Formula	Symmetry	Functional	net magnetic moment μ [μB per atom]
Nb4CrN5	I4/m, tetragonal	HSE12s	0.3